First-principles data

According to DFT (r2SCAN), interstitial H2 in a-InGaZnO with In:Ga:Zn = 5:1:6 (averaged over sites adjacent to voids, E_F at the CBM, relative to H2 gas) (remark: a learned potential made the glass; not checked against measurements) has a formation energy E_f of the intact H2 molecule with charge 0 of 0.16 eV.

At the HISS level, Cl_i in a-InGaZnO4 (quench rate 270 K/ps) (site-averaged, E_F at the CBM, relative to ½Cl2) (remark: a learned potential made the glass; not checked against measurements) shows an energy of formation for charge state -1 of -1.64 eV.

According to rev-vdW-DF2, atomic Mo adsorbed on Mo(110) (remark: this method missed its lab check) has an E_form relative to bulk Mo of 1.12 eV.

At the HISS level, the F_O defect in a-In-Ga-O (In/Ga = 1/2) (O site originally coordinated by Ga (1.82 Å) and two In (2.10, 2.21 Å), E_F at the CBM, referenced to ½F2 and ½O2) (remark: a learned potential made the glass; not checked against measurements; one site in one model) shows an energy of formation for charge state +1 of -0.47 eV.

At the rev-vdW-DF2 level, CHCHC adsorbed on Ru(10-15) (remark: this method missed its lab check) shows a formation energy w.r.t. CH4(g) + H2(g) of 2.07 eV.

According to RPBE//rev-vdW-DF2, SiFI on Si-terminated TaSi2(10-12) (remark: the same calculation in rev-vdW-DF2 missed its lab check) has a formation energy relative to HF(g), SiH4(g), HI(g) and H2(g) of -1.65 eV.

According to rev-vdW-DF2, HCO on CO/Rh(111) at a precoverage of 9.9 CO/nm² (1.01 nm² surface supercell) (remark: this method missed its lab check on clean surfaces) has a formation energy relative to CH4(g), H2O(g) and H2(g) of 1.60 eV.

According to r²SCAN+rVV10//rev-vdW-DF2, AlFI3 adsorbed on RhAl(110) exposing both Al and Rh atoms (remark: the same calculation in rev-vdW-DF2 missed its lab check; an adsorbate has partly split; some starts fell apart, so it may be short-lived) has a formation energy ΔE_f with respect to solid aluminum and gaseous HF, HI and H2 of -8.35 eV.

At the r²SCAN+rVV10//rev-vdW-DF2 level, SiN(CH3)2 on Si-terminated CoSi2(111) (remark: the same calculation in rev-vdW-DF2 missed its lab check) shows a formation energy relative to CH4(g), NH3(g), SiH4(g) and H2(g) of 0.55 eV.

According to r²SCAN+rVV10//rev-vdW-DF2, COOH adsorbed on Al3Sc(111) exposing both Al and Sc atoms (remark: the same calculation in rev-vdW-DF2 missed its lab check) has a formation energy relative to H2O(g), CH4(g) and H2(g) of 1.34 eV.

According to rev-vdW-DF2, CFC(O)O adsorbed on Ir(111) (remark: this method missed its lab check) has a formation energy relative to H2O(g), CH4(g), HF(g) and H2(g) of 3.68 eV.

At the DFT (r2SCAN) level, a-In-Ga-O (In:Ga = 2:1) containing an O_i defect (at a site where it rests at charge 0 as a peroxide ion, with O bonded to Ga at 2.02 Å, Ga at 2.02 Å, In at 2.30 Å, and O bonded to In at 2.20 Å, In at 2.21 Å, Fermi level at the conduction band minimum, against ½O2) (remark: a learned potential made the glass; not checked against measurements, and a related check on crystals missed; a single hole may be bound too weakly; one site in one model) shows an energy of formation for charge state -1 of 0.38 eV.

At the r²SCAN+rVV10//rev-vdW-DF2 level, the P(CH3)2 adsorbate on Cu(111) (remark: the same calculation in rev-vdW-DF2 missed its lab check) shows a formation energy relative to CH4(g), PH3(g) and H2(g) of -0.29 eV.

At the RPBE//rev-vdW-DF2 level, the Pt(CH3)3 adsorbate on Pt(111) (remark: the same calculation in rev-vdW-DF2 missed its lab check) shows a formation energy, ΔE_form, using solid Pt, CH4 gas and H2 gas as references of 2.63 eV.

According to DFT (r2SCAN), oxygen interstitial (O_i) in a-In-Ga-Zn-O with In:Ga:Zn = 1:2:1 (at a site where it rests at charge 0 as a peroxide ion, with O bonded to Ga at 1.93 Å, Zn at 2.11 Å, and O bonded to Ga at 1.93 Å, In at 2.23 Å, Fermi level at the conduction band minimum, against ½O2) (remark: a learned potential made the glass; not checked against measurements, and a related check on crystals missed; one site in one model) has an energy of formation for charge state 0 of 0.99 eV and an energy of formation for charge state -2 of -0.87 eV.

According to r²SCAN+rVV10//rev-vdW-DF2, cyclo-CCCHCHCH_ads at the Al/Ir-terminated IrAl(110) surface (remark: the same calculation in rev-vdW-DF2 missed its lab check) has a formation energy w.r.t. CH4(g) + H2(g) of 6.70 eV.

According to RPBE//rev-vdW-DF2, MoCl2 on the Mo/Si-terminated (110) surface of tetragonal MoSi2 (remark: the same calculation in rev-vdW-DF2 missed its lab check) has a formation energy, ΔE_form, using solid Mo, HCl gas and H2 gas as references of -1.55 eV.

At the optB88-vdW//rev-vdW-DF2 level, CH3NCH2CHN(CH2)CH3 adsorbed on CoSi(100) exposing both Co and Si atoms (remark: the same calculation in rev-vdW-DF2 missed its lab check) shows a formation energy relative to CH4(g), NH3(g) and H2(g) of 4.13 eV.

According to DFT (r2SCAN), Ti_Hf near the a-HfO2/a-SiO2 interface (0.4 Å into the amorphous HfO2 from interface 2, at a site bonded to 7 O, Fermi level at the VBM of amorphous HfO2, against hcp Ti and hcp Hf) (remark: one site in one model; includes a wider rearrangement of the stack; not converged with the cell's size; not checked against measurements) has a formation energy for a defect charge of -3 of 12.04 eV and a formation energy for a defect charge of -4 of 16.48 eV.

At the DFT (r2SCAN) level, a-In-Ga-O (In:Ga = 1:1) containing an O_i defect (at a site where it rests at charge 0 as a peroxide ion, with O bonded to In at 2.17 Å, In at 2.19 Å, and O bonded to Ga at 1.96 Å, Ga at 2.20 Å, In at 2.29 Å, Fermi level at the conduction band minimum, against ½O2) (remark: a learned potential made the glass; not checked against measurements, and a related check on crystals missed; a single hole may be bound too weakly; one site in one model) shows an energy of formation for charge state -1 of 0.36 eV.

At the r²SCAN+rVV10//rev-vdW-DF2 level, CH3C(CH2)NC(CH3)NC(CH2)CH2/δ-Ni2Si(100) (Ni-terminated, axes b < a < c) (remark: the same calculation in rev-vdW-DF2 missed its lab check) shows a formation energy relative to CH4(g), NH3(g) and H2(g) of 7.64 eV.

At the optB88-vdW//rev-vdW-DF2 level, CH3CH(CH3)NCCH3 on Al-terminated θ-CuAl2(001) (remark: the same calculation in rev-vdW-DF2 missed its lab check) shows a formation energy relative to CH4(g), NH3(g) and H2(g) of 3.06 eV.

At the HISS level, the molecular O2 interstitial defect in amorphous InZnO (In/Zn = 2/1) (at a site beside a void where it rests at charge 0 as a triplet O2 molecule, with O bonded to Zn at 2.33 Å, and O bonded to Zn at 2.35 Å, Fermi level at the conduction band minimum, against O2 gas) (remark: a learned potential made the glass; not checked against measurements, and a related check on crystals missed; without dispersion; one site in one model; includes a lasting rearrangement of the glass) shows an energy of formation for charge state -1 of -0.08 eV and an energy of formation for charge state -2 of -1.09 eV.

According to rev-vdW-DF2, Ti(CH3CH(CH3)O)(CH3C(CH3)O) adsorbed on Si/Ti-terminated C54-TiSi2(131) (axes a < b < c) (remark: this method missed its lab check) has a formation energy ΔE_f with respect to solid titanium and gaseous CH4, H2O and H2 of -0.35 eV.